* rhombohedral YOF in R-3m, interstitial Ru: r2SCAN with HSE06 band edges unpaired electron number in the q = -2 state 0.00
* triclinic lutetium hafnium oxide Lu4Hf3O12 in #2, V(O) center, on the 2i (0.17, 0.43, 0.57) site: r2SCAN with HSE06 band edges (remark: further charges may be stable) unpaired electron number in the q = +2 state 0.00, unpaired electron number in the q = +1 state 1, unpaired electron number in the q = 0 state 0.00
* 15R-CSi, C(i) center: r2SCAN with HSE06 band edges unpaired electron number in the q = +2 state 0.00, unpaired electron number in the q = +1 state 1, unpaired electron number in the q = 0 state 2, unpaired electron number in the q = -1 state 1
* CaAl2O4 in P21/c, Li on Ca's site, site 4e at 0.47 0.24 0.15: r2SCAN with HSE06 band edges unpaired electron number in the q = 0 state 1, unpaired electron number in the q = -1 state 0.00